Simulation summary

dissociation of an isolated InClBr2 molecule into InBr2 and Cl⁻ upon capture of a free electron / B2GP-PLYP-D3(BJ)//ωB97X-D3(BJ) (remark: not checked against measurements) / E_th (thermochemical, 0 K) 0.05 eV
cobalt (0001) surface with a quarter of its top-layer atoms replaced by iridium / RPBE (remark: the added element's arrangement is assumed) / mean d-band energy of surface-layer Co relative to the Fermi energy -1.43 eV / mean d-band energy of surface-layer Ir relative to the Fermi energy -2.10 eV
gas-phase dissociative ionization e⁻ + Hf(NMe2)2(OEt) → Hf(NMe2)2⁺ + OEt + 2 e⁻ / B2GP-PLYP-D3(BJ)//ωB97X-D3(BJ) (remark: not checked against measurements; a structure keeps a stray imaginary mode) / E_th (thermochemical, 0 K) 10.72 eV
entrance-channel complex of the gas-phase TaBr5 + HCOOH → Ta(HCOO)Br4 + HBr protolysis, 2S+1 = 1 / PW6B95-D3(BJ)//ωB97X-D3(BJ) (remark: not checked against measurements) / ΔH_298 with respect to the isolated reactants -78.0 kJ mol⁻¹
fluorinated (111) facet of bixbyite In2O3 carrying 3.4 F per square nanometre, reaction InBr* + F* + HBr(g) → InBr2* + HF(g) at a top In atom (originally bonded to 3 O and 3 F), 1.78 nm² slab cell / rev-vdW-DF2//r²SCAN+rVV10 (remark: not checked against measurements; a state may be metastable) / ligand uptake energy (negative = exothermic) -0.42 eV
an O vacancy near the interface of amorphous Al2O3 on amorphous InGaZnO4, 3.2 Å into the amorphous Al2O3 from interface 1, at a site bonded to 4 Al / TASK (remark: one site in one model; one charge is only metastable; the defect moves or rebonds away from this site; a lower structure may be missing; the same calculation in HSE06 missed its lab check) / defect level (+2/+1) above E_V of a-InGaZnO4 3.46 eV / defect level (+2/0) above E_V of a-InGaZnO4 3.13 eV
a Si dangling bond (backed by three N) near the interface of Si3N4 on the polar faces of GaN, 1.0 Å into the amorphous Si3N4 from interface 2, the N face, (000-1), of GaN against Si3N4, total charge 0, reaction: Si• + H2 → Si-H + H / r²SCAN + transition-state theory with a kT/h prefactor (remark: one path at one site in one model; not checked against measurements) / log10 of the zero-point-energy-corrected forward reaction frequency in Hz (s⁻¹) at 125 °C 7.7 / log10 of the zero-point-energy-corrected forward reaction frequency in Hz (s⁻¹) at 400 °C 10.1
amorphous In-Zn mixed oxide with a molar In-to-Zn ratio of 1:3, In atom (bonded to 5 O; 3.86 Å from the defect) at an O vacancy holding one H (charge -1; as H on metal; the missing O was bonded to 1 In and 3 Zn; nearest metals Zn at 1.5 Å, Zn at 1.8 Å, In at 2.0 Å, Zn at 2.5 Å and Zn at 3.1 Å) / HSE06 on r²SCAN geometries (remark: such values missed their lab check, which had only other elements; a learned potential made the glass; it may ionize in a larger cell; metals trap two of the electrons, and in HSE06 such forms are almost never as stable as charge +1) / ¹¹⁵In quadrupole coupling C_Q (eQV_zz/h) 251 MHz
HfSiO4 glass, reaction Si-O + H2O → Si-OH + H-O of one molecule with one Si-O bond, for one 1.62 Å bond taken as typical, leaving O linking 2 Si at 140°, attacked Si 4-fold coordinated by O, before uptake of the gas molecule / r²SCAN+rVV10 (remark: a learned potential made the glass) / Bader atomic charge Q of the attacked silicon centre 3.26 e / q_Bader(leaving O) -1.64 e
SnO2 (P42/mnm) with Ti on 6.25% of the Sn sites (1.7×10²¹ cm⁻³), periodic array of neutral dopants, at the undoped r2SCAN lattice, no spin-orbit coupling / LAK on r²SCAN geometries (remark: not checked against measurements) / mean energy of the third-lowest Ti d level in the conduction band (above the valence band edge) 5.47 eV / bottom of the third-lowest Ti d level in the conduction band (above the valence band edge) 4.95 eV / top of the third-lowest Ti d level in the conduction band (above the valence band edge) 6.22 eV / filling of the third-lowest Ti d level in the conduction band 0.0 % / share on Ti of the third-lowest Ti d level in the conduction band 44 %
a-InGaZnO (In:Ga:Zn = 1:3:6), O atom (neighbours Ga at 1.90 Å (which has 4 O), Zn at 1.99 Å (4 O), Zn at 2.02 Å (4 O), Zn at 2.10 Å (5 O)), defect-free, melt-quenched sample 4, broadened by 1 eV, energy scale aligned to the experimental peak of ZnO / LAK with a full core hole on r²SCAN geometries (remark: such values missed their lab check; a learned potential made the glass) / oxygen K-edge XAS onset (0.25 Mb cross-section threshold) 532.27 eV / center of mass of the O K-edge XAS spectrum between 528 and 548 eV 538.66 eV / 1st peak energy in O K-XANES (of 3 peaks) 534.9 eV / E_peak (O K-edge XAS, 2nd of 3 peaks) 538.0 eV / O K-edge XANES peak position (peak 3 of 3) 542.2 eV
cassiterite (SnO2), N incorporated on the O sublattice, charge 0, spin 1/2, about C2v symmetry, nucleus: Sn with 5 O at 2.03 to 2.07 Å and 1 N at 2.10 Å, 2.1 Å from the atom with the most spin / HSE06 (remark: the isotropic part lacks core polarization) / principal ¹¹⁹Sn hyperfine coupling constant of smallest magnitude 301 MHz / ¹¹⁹Sn HFC tensor principal value (second largest in magnitude) 306 MHz / largest-magnitude principal value of the ¹¹⁹Sn hyperfine tensor 332 MHz
a Si dangling bond (backed by two O and one Si) near the interface of SiO2 on Si(110), 1.4 Å into the amorphous SiO2 from interface 1, total charge 0, reaction: Si-H + H2O → Si-OH + H2 / r²SCAN + harmonic transition-state theory (remark: one path at one site in one model; only H's modes are counted; no tunnelling; not checked against measurements) / forward H/D kinetic isotope effect at 125 °C 4.5 / forward H/D kinetic isotope effect at 400 °C 2.6
C49-TiSi2 / r²SCAN + Boltzmann transport (remark: this method missed its lab check) / electron mean free path λ along a at 295 K, from the ρλ product and the phonon-limited resistivity 13.6 nm / electron mean free path λ along b at 295 K, from the ρλ product and the phonon-limited resistivity 11.5 nm / electron mean free path λ along c at 295 K, from the ρλ product and the phonon-limited resistivity 14.0 nm / electron mean free path along [100], weighted by contribution to the current, at 295 K 15.0 nm / λ_e along b (current-weighted, T = 295 K) 12.7 nm / current-weighted average electronic mean free path in the c direction at 295 K 15.1 nm
amorphous In-Ga oxide (In:Ga = 1:1), O atom (bonded to 1 In and 2 Ga; to 2 In and 2 Ga without the defect; 3.22 Å from the defect) at an O vacancy (charge 0; the missing O was bonded to 1 In and 2 Ga; nearest metals Ga at 1.6 Å, In at 2.2 Å, Ga at 3.1 Å, Ga at 3.7 Å and In at 3.8 Å) / HSE06 on r²SCAN geometries (remark: such values missed their lab check; a learned potential made the glass) / oxygen-17 quadrupolar coupling C_Q 4.58 MHz
Hf0.5Zr0.5O2:Ca (Pca2₁, 3.12% cation-site substitution, 1.56% of O sites vacant for charge balance), (111) film under +3% biaxial strain, one quasirandom Zr16Hf15CaO63 supercell, lowest of the unconstrained polarization-reversal paths found, 32 f.u. reversed / r²SCAN+rVV10 (remark: the saddle is unconfirmed) / volume per cation site at the transition state 34.37 Å3 / calculated band-gap energy (at the transition state) 4.45 eV
cubic BN [F-43m, cubic], H incorporated on the N sublattice / DD-RSH-CAM / zero-phonon energy for hole capture at a centre of charge +1 3.66 eV / relaxation energy for hole capture in charge state +1 0.98 eV / ⟨ħω⟩ (h⁺ capture, initial q = +1) 170 meV / S (Huang–Rhys, lower bound) for h⁺ capture at q = +1 5.7 / classical barrier for nonradiative hole capture in charge state +1 1.84 eV / luminescence band maximum for radiative capture of a hole by the defect with charge +1 2.68 eV
MgO [Fm-3m], recoiling Mg atom, bonded to 6 O, 184-atom cell at 0 K, kicked along [0.39 -0.47 -1], 32° from pointing at a bonded neighbour, on a line that passes 1.1 Å from the O atom 1.8 Å ahead, one trajectory after a recoil of 61.6 eV / r²SCAN molecular dynamics / PKA displacement at t = 33.99 fs 3.73 Å / PKA displacement at t = 50.71 fs 3.62 Å / PKA displacement at t = 78.89 fs 3.45 Å / PKA displacement at t = 114.62 fs 3.78 Å / PKA displacement at t = 173.06 fs 3.40 Å / PKA displacement at t = 256.71 fs 3.95 Å
gaseous GeCl3(NEtMe), name: trichloro(ethylmethylamino)germane / PBE0-D3(BJ)//ωB97X-D3(BJ) (remark: not checked against measurements; the ion is at best metastable) / adiabatic ionization potential 8.20 eV
amorphous Ga-Zn mixed oxide with a molar Ga-to-Zn ratio of 2:1, O atom (bonded to 3 Ga at 1.83 to 1.87 Å), undefected host, quenched structure no. 2 / HSE06 on r²SCAN geometries (remark: such values missed their lab check; a learned potential made the glass) / oxygen-17 quadrupolar coupling C_Q 5.78 MHz
bare TiN(100), WCl5 adsorbed on a full inhibitor layer of bis(dimethylamino)dimethylsilane (bound by SiMe2(NMe2)2 → SiC4H12N* + C2H6N*; 1.1 per nm²), less one molecule per cell,, 1.78 nm² cell, gas at 10 Pa / transition-state theory on optB88-vdW//r²SCAN+rVV10 (remark: not checked against measurements; its electronic state is in doubt; with estimated vibrations) / log10 of the equilibrium fractional coverage by the intact molecule at 400 °C, ignoring reactions 0.0
an antiparallel bilayer of ZrS2 on H-MoTe2 in AbA BaC stacking, sites lettered from the bottom, anions in capitals, strained to a common lattice / optB86b-vdW (remark: not checked against measurements; rough, as the gap is nearly or fully closed) / Δφ (electrostatic potential in vacuum, above minus below) -444.2 mV / ω_shear (rigid layers) 14.0 cm-1 / rigid-layer breathing mode frequency 33.3 cm-1
gas-phase dissociation Ir(iPr-amd)(CO)2 → Ir(CO)2 + iPr-amd, iPr-amd: N,N'-diisopropylacetamidinato / B2GP-PLYP-D3(BJ)//ωB97X-D3(BJ) (remark: not checked against measurements) / BDE at 0 K 4.89 eV
the reaction CH2CO* → CH2* + CO* on Mo(321) / rev-vdW-DF2 (remark: not checked against measurements) / energy change of the surface reaction, each species adsorbed on its own -0.01 eV